crystal; symmetry; case; theory; remark; result
Ti-Al compound TiAl; P4/mmm; C_i diffusion, highest-D direction, (001) in-plane, exposed to CH4 and H2 each at 1 bar, Henrian behavior and no compound precipitation assumed; r2SCAN + harmonic transition-state theory; "not checked against measurements; run without spin, though r2SCAN would give the crystal moments; reaching this path from the most stable site may cost more; beyond the dilute limit, so only a formal value"; "log10 of the permeability in atoms/(m s) (100 °C) -8.9; log10 of the permeability in atoms/(m s) (400 °C) 7.4; log10 of the permeability in atoms/(m s) (800 °C) 15.4"
RuO2; P42/mnm; H migration by the interstitial mechanism, no tunneling, in the fastest direction, along [001], under 1 bar of H2, as if the solution stayed dilute and no compound formed; r2SCAN + harmonic transition-state theory; "not checked against measurements; run without spin, though r2SCAN would give the crystal moments"; "log10 of the permeability in atoms/(m s) (400 °C) 14.6; log10 of the permeability in atoms/(m s) (800 °C) 16.5"
NbN (niobium nitride); P-6m2; H_i diffusion, direction of maximum diffusivity [001], in H2 at 1 bar, extrapolated from infinite dilution, quantum tunneling and compound phases not considered; r2SCAN+rVV10 + harmonic transition-state theory on rescaled r2SCAN geometries and vibrations; not checked against measurements; "log10 of the permeability in atoms/(m s) (100 °C) -8.4; log10 of the permeability in atoms/(m s) (400 °C) 4.2; log10 of the permeability in atoms/(m s) (800 °C) 10.0"
Mo; Im-3m; H_i diffusion, H2 pressure of 1 bar, dilute-solution approximation, neglecting tunneling and compound formation; r2SCAN+rVV10 + harmonic transition-state theory on rescaled r2SCAN geometries and vibrations; the same calculation in r2SCAN missed its lab check on activation energies; "log10 of the permeability in atoms/(m s) (100 °C) 8.4; log10 of the permeability in atoms/(m s) (400 °C) 13.2; log10 of the permeability in atoms/(m s) (800 °C) 15.4"
Rh-Al compound RhAl; Pm-3m; C_i diffusion, p(CH4) = p(H2) = 1 bar, assuming a dilute solution and no compound formation; RPBE + harmonic transition-state theory on rescaled r2SCAN geometries and vibrations; not checked against measurements; "log10 of the permeability in atoms/(m s) (100 °C) -46.1; log10 of the permeability in atoms/(m s) (400 °C) -13.2; log10 of the permeability in atoms/(m s) (800 °C) 2.4"
Ti-Al compound TiAl3; I4/mmm; F_i diffusion, fastest direction, in the (001) plane, at 1 bar F2, assuming a dilute solution and no compound formation; PBEsol + harmonic transition-state theory on rescaled r2SCAN geometries and vibrations; "not checked against measurements; beyond the dilute limit, so only a formal value"; "log10 of the permeability in atoms/(m s) (100 °C) 32.5; log10 of the permeability in atoms/(m s) (400 °C) 26.1; log10 of the permeability in atoms/(m s) (800 °C) 23.2"
Ir-Al compound IrAl; Pm-3m; Cl_i diffusion, at 1 bar Cl2, assuming a dilute solution and no compound formation; r2SCAN + harmonic transition-state theory; "not checked against measurements; the real crystal is probably full of vacancies, unlike this ideal one; the small cell strains the interstitial, raising its energy; the small cell strains the saddle, raising its energy"; "log10 of the permeability in atoms/(m s) (100 °C) -106.6; log10 of the permeability in atoms/(m s) (400 °C) -51.2; log10 of the permeability in atoms/(m s) (800 °C) -25.5"
Rh; Fm-3m; He migration by the interstitial mechanism, under 1 bar of He, as if the solution stayed dilute and no compound formed; RPBE + harmonic transition-state theory on rescaled r2SCAN geometries and vibrations; "not checked against measurements; rough, as the barrier is comparable to kT"; "log10 of the permeability in atoms/(m s) (100 °C) -55.9; log10 of the permeability in atoms/(m s) (400 °C) -23.8; log10 of the permeability in atoms/(m s) (800 °C) -8.9"
Cu; Fm-3m; F migration by the interstitial mechanism, under 1 bar each of HF and H2, as if the solution stayed dilute and no compound formed; r2SCAN + harmonic transition-state theory; not checked against measurements; "log10 of the permeability in atoms/(m s) (100 °C) -24.9; log10 of the permeability in atoms/(m s) (400 °C) -5.8; log10 of the permeability in atoms/(m s) (800 °C) 3.1"
Ni-Al compound Ni2Al3; P-3m1; O_i diffusion, highest-D direction, (001) in-plane, exposed to H2O and H2 each at 1 bar, Henrian behavior and no compound precipitation assumed; RPBE + harmonic transition-state theory on rescaled r2SCAN geometries and vibrations; "not checked against measurements; a lower path may have been missed; reaching this path from the most stable site may cost more; beyond the dilute limit, so only a formal value"; log10 of the permeability in atoms/(m s) (800 °C) 15.8
TiSi (titanium silicide); Pnma; H_i diffusion, direction of maximum diffusivity [010], in H2 at 1 bar, extrapolated from infinite dilution, quantum tunneling and compound phases not considered; r2SCAN+rVV10 + harmonic transition-state theory on rescaled r2SCAN geometries and vibrations; not checked against measurements; "log10 of the permeability in atoms/(m s) (100 °C) 7.5; log10 of the permeability in atoms/(m s) (400 °C) 12.7; log10 of the permeability in atoms/(m s) (800 °C) 15.1"
TiN (titanium nitride); Fm-3m; S_i diffusion, at rest S takes a site of N and pushes that atom out, under 1 bar each of H2S and H2, as if the solution stayed dilute and no compound formed; RPBE + harmonic transition-state theory on rescaled r2SCAN geometries and vibrations; "not checked against measurements; the small cell strains the interstitial, raising its energy; the small cell strains the saddle, raising its energy"; "log10 of the permeability in atoms/(m s) (100 °C) -114.3; log10 of the permeability in atoms/(m s) (400 °C) -54.4; log10 of the permeability in atoms/(m s) (800 °C) -26.5"
Al-Sc compound Al3Sc; Pm-3m; S_i diffusion, at 1 bar S2, assuming a dilute solution and no compound formation; PBEsol + harmonic transition-state theory on rescaled r2SCAN geometries and vibrations; not checked against measurements; "log10 of the permeability in atoms/(m s) (100 °C) -9.2; log10 of the permeability in atoms/(m s) (400 °C) 2.7; log10 of the permeability in atoms/(m s) (800 °C) 8.3"
Sc-Al compound ScAl; Pm-3m; Cl_i diffusion, at 1 bar Cl2, assuming a dilute solution and no compound formation; r2SCAN+rVV10 + harmonic transition-state theory on rescaled r2SCAN geometries and vibrations; not checked against measurements; "log10 of the permeability in atoms/(m s) (100 °C) -11.3; log10 of the permeability in atoms/(m s) (400 °C) 1.8; log10 of the permeability in atoms/(m s) (800 °C) 7.9"
RuSi; Pm-3m; Cl migration by the interstitial mechanism, under 1 bar of Cl2, as if the solution stayed dilute and no compound formed; PBEsol + harmonic transition-state theory on rescaled r2SCAN geometries and vibrations; "not checked against measurements; the small cell strains the interstitial, raising its energy; the small cell strains the saddle, raising its energy"; "log10 of the permeability in atoms/(m s) (100 °C) -104.6; log10 of the permeability in atoms/(m s) (400 °C) -50.1; log10 of the permeability in atoms/(m s) (800 °C) -24.8"
Cu-Al compound CuAl2; I4/mcm; P_i diffusion, fastest diffusion direction [001], 1 bar P2, dilute limit assumed, compound formation neglected; r2SCAN+rVV10 + harmonic transition-state theory on rescaled r2SCAN geometries and vibrations; not checked against measurements; "log10 of the permeability in atoms/(m s) (100 °C) 10.9; log10 of the permeability in atoms/(m s) (400 °C) 14.0; log10 of the permeability in atoms/(m s) (800 °C) 15.4"
TiSi2 (titanium silicide); Fddd; He_i diffusion, with a the shortest axis and c the longest, in the fastest direction, along [001], under 1 bar of He, as if the solution stayed dilute and no compound formed; RPBE + harmonic transition-state theory on rescaled r2SCAN geometries and vibrations; not checked against measurements; "log10 of the permeability in atoms/(m s) (100 °C) -41.7; log10 of the permeability in atoms/(m s) (400 °C) -15.8; log10 of the permeability in atoms/(m s) (800 °C) -3.7"
NiAl; Pm-3m; F migration by the interstitial mechanism, under 1 bar each of HF and H2, as if the solution stayed dilute and no compound formed; r2SCAN + harmonic transition-state theory; not checked against measurements; "log10 of the permeability in atoms/(m s) (100 °C) -25.8; log10 of the permeability in atoms/(m s) (400 °C) -6.3; log10 of the permeability in atoms/(m s) (800 °C) 2.9"
Ir; Fm-3m; P_i diffusion, at 1 bar P2, assuming a dilute solution and no compound formation; RPBE + harmonic transition-state theory on rescaled r2SCAN geometries and vibrations; "not checked against measurements; the small cell strains the interstitial, raising its energy; the small cell strains the saddle, raising its energy"; "log10 of the permeability in atoms/(m s) (100 °C) -43.9; log10 of the permeability in atoms/(m s) (400 °C) -16.5; log10 of the permeability in atoms/(m s) (800 °C) -3.8"
Ru-Al compound RuAl; Pm-3m; N_i diffusion, p(NH3) = p(H2) = 1 bar, assuming a dilute solution and no compound formation; r2SCAN+rVV10 + harmonic transition-state theory on rescaled r2SCAN geometries and vibrations; not checked against measurements; "log10 of the permeability in atoms/(m s) (100 °C) -17.5; log10 of the permeability in atoms/(m s) (400 °C) 0.9; log10 of the permeability in atoms/(m s) (800 °C) 9.7"
Zr; P63/mmc; O_i diffusion, fastest diffusion direction, nearly isotropic, p(O2) = 1 bar, assuming a dilute solution and no compound formation; RPBE + harmonic transition-state theory on rescaled r2SCAN geometries and vibrations; "the same calculation in r2SCAN missed its lab check on diffusivities; beyond the dilute limit, so only a formal value"; "log10 of the permeability in atoms/(m s) (100 °C) 62.8; log10 of the permeability in atoms/(m s) (400 °C) 42.8; log10 of the permeability in atoms/(m s) (800 °C) 33.6"
Pt; Fm-3m; F_i diffusion, at 1 bar F2, assuming a dilute solution and no compound formation; r2SCAN + harmonic transition-state theory; "not checked against measurements; run without spin, though r2SCAN would give the crystal moments"; "log10 of the permeability in atoms/(m s) (100 °C) -22.2; log10 of the permeability in atoms/(m s) (400 °C) -4.0; log10 of the permeability in atoms/(m s) (800 °C) 4.5"
Ru-Al compound Ru2Al3; I4/mmm; N_i diffusion, fastest direction, in the (001) plane, at 1 bar N2, assuming a dilute solution and no compound formation; r2SCAN+rVV10 + harmonic transition-state theory on rescaled r2SCAN geometries and vibrations; "not checked against measurements; reaching this path from the most stable site may cost more"; "log10 of the permeability in atoms/(m s) (100 °C) -4.9; log10 of the permeability in atoms/(m s) (400 °C) 5.2; log10 of the permeability in atoms/(m s) (800 °C) 9.9"
Au; Fm-3m; H_i diffusion, H2 pressure of 1 bar, dilute-solution approximation, neglecting tunneling and compound formation; r2SCAN+rVV10 + harmonic transition-state theory on rescaled r2SCAN geometries and vibrations; the same calculation in r2SCAN missed its lab check on activation energies; "log10 of the permeability in atoms/(m s) (100 °C) 6.1; log10 of the permeability in atoms/(m s) (400 °C) 12.0; log10 of the permeability in atoms/(m s) (800 °C) 14.9"
TaN; P-6m2; He migration by the interstitial mechanism, in the fastest direction, along [001], under 1 bar of He, as if the solution stayed dilute and no compound formed; r2SCAN + harmonic transition-state theory; not checked against measurements; "log10 of the permeability in atoms/(m s) (100 °C) -68.8; log10 of the permeability in atoms/(m s) (400 °C) -31.0; log10 of the permeability in atoms/(m s) (800 °C) -13.5"
Co; P63/mmc; O_i diffusion, ferromagnetic, in the fastest direction, nearly isotropic, under 1 bar each of H2O and H2, as if the solution stayed dilute and no compound formed; RPBE + harmonic transition-state theory; this method missed its lab check on diffusivities; "log10 of the permeability in atoms/(m s) (100 °C) -24.3; log10 of the permeability in atoms/(m s) (400 °C) -4.3; log10 of the permeability in atoms/(m s) (800 °C) 5.1"
Os-Al compound OsAl; Pm-3m; F_i diffusion, at 1 bar F2, assuming a dilute solution and no compound formation; PBEsol + harmonic transition-state theory on rescaled r2SCAN geometries and vibrations; not checked against measurements; "log10 of the permeability in atoms/(m s) (100 °C) -6.3; log10 of the permeability in atoms/(m s) (400 °C) 4.7; log10 of the permeability in atoms/(m s) (800 °C) 9.8"
Ni2Si; Pnma; F migration by the interstitial mechanism, in the fastest direction, along [010], under 1 bar each of HF and H2, as if the solution stayed dilute and no compound formed; r2SCAN + harmonic transition-state theory; not checked against measurements; "log10 of the permeability in atoms/(m s) (100 °C) -39.3; log10 of the permeability in atoms/(m s) (400 °C) -14.1; log10 of the permeability in atoms/(m s) (800 °C) -2.3"
Al; Fm-3m; O_i diffusion, at 1 bar O2, assuming a dilute solution and no compound formation; r2SCAN+rVV10 + harmonic transition-state theory on rescaled r2SCAN geometries and vibrations; "the same calculation in r2SCAN missed its lab check on diffusivities; beyond the dilute limit, so only a formal value"; "log10 of the permeability in atoms/(m s) (100 °C) 50.2; log10 of the permeability in atoms/(m s) (400 °C) 36.1; log10 of the permeability in atoms/(m s) (800 °C) 29.6"
W; Pm-3n; F_i diffusion, at 1 bar F2, assuming a dilute solution and no compound formation; r2SCAN + harmonic transition-state theory; not checked against measurements; "log10 of the permeability in atoms/(m s) (100 °C) -18.1; log10 of the permeability in atoms/(m s) (400 °C) -2.2; log10 of the permeability in atoms/(m s) (800 °C) 5.2"
TiAlN2; I41/amd; O migration by the interstitial mechanism, at rest O takes a site of N and pushes that atom out, in the fastest direction, within the (001) plane, under 1 bar each of H2O and H2, as if the solution stayed dilute and no compound formed; PBEsol + harmonic transition-state theory on rescaled r2SCAN geometries and vibrations; not checked against measurements; "log10 of the permeability in atoms/(m s) (100 °C) -53.3; log10 of the permeability in atoms/(m s) (400 °C) -20.4; log10 of the permeability in atoms/(m s) (800 °C) -5.0"
ZrN; Fm-3m; Cl migration by the interstitial mechanism, at rest Cl takes a site of N and pushes that atom out, under 1 bar each of HCl and H2, as if the solution stayed dilute and no compound formed; PBEsol + harmonic transition-state theory on rescaled r2SCAN geometries and vibrations; "not checked against measurements; the small cell strains the interstitial, raising its energy; the small cell strains the saddle, raising its energy"; "log10 of the permeability in atoms/(m s) (100 °C) -113.9; log10 of the permeability in atoms/(m s) (400 °C) -55.6; log10 of the permeability in atoms/(m s) (800 °C) -28.4"